DFT results

- Al3In3Sb4As2 (P3m1): DFT-HSE06 theoretical min. direct gap 0.374 eV
- tetragonal calcium titanium trioxide, +1.5% uniaxial strain parallel to [110]: evGW0@r²SCAN theoretical min. direct gap 4.374 eV; vs experiment: unstrained CaTiO3 (orthorhombic perovskite, Pnma): smallest direct gap = 3.5 eV (Gamma-Gamma, approximate)
- tetragonal CaTiPb2O6 (P4mm, no. 99), (001) biaxial strain, ε∥ = +1.5%, ε⊥ = 0: DFT-HSE06 theoretical min. direct gap 2.855 eV
- wurtzite-derived Mg2PN3, +1.2% uniaxial strain parallel to [010]: mTASK theoretical min. direct gap 6.497 eV
- Cd3Mg3SSe5 (Cm): DFT-PBEsol theoretical min. direct gap 1.454 eV
- orthorhombic Ag2SnSe3 (Cmc21, no. 36), (001) biaxial strain, ε∥ = -4.5%, ε⊥ = 0: PBE0 theoretical min. direct gap 1.506 eV
- triclinic HgInBr4 (P-1, no. 2), using the HgGaBr4 cell parameters: DFT (LDA) theoretical min. direct gap 2.279 eV
- monoclinic perchlorobenzene (P21/c, no. 14), biaxially strained by -0.5% in the (100) plane: HSE06+D3 theoretical min. direct gap 4.641 eV, E(ε) − E(0) 0.100 meV/atom, average in-plane stress (σxx + σyy)/2 (tensile > 0) -0.040 GPa
- rhombohedral MgHg6Te7 (R3m, no. 160): B1WC theoretical min. direct gap 0.281 eV
- cubic lithium orthoarsenate (P-43n, no. 218), biaxially strained by +3% in the (001) plane: PBE0-1/3 theoretical min. direct gap 7.454 eV, optical transition energy (median) 13.86 eV
- orthorhombic CsRbCaH4 (Cmcm, no. 63): r²SCAN0 theoretical min. direct gap 5.186 eV
- Ag2In2Te3Se (Pc): r²SCAN0 theoretical min. direct gap 1.996 eV
- rock-salt RbF (Fm-3m), +2% uniaxial strain along [001]: HSE06@PBE theoretical min. direct gap 7.879 eV; vs experiment: unstrained RbF (NaCl structure, Fm-3m): band gap = 10.3 eV
- cubic YCoZn4 (F-43m, no. 216): DFT-HSE06 theoretical min. direct gap 0.863 eV, optical transition energy (median) 2.017 eV
- monoclinic ordered In2S2Te0.5Se0.5 (Cm, no. 8): SCAN+rVV10 theoretical min. direct gap 0.555 eV
- monoclinic InGaAl4Sb4P2 (Cm, no. 8): revM11 theoretical min. direct gap 5.544 eV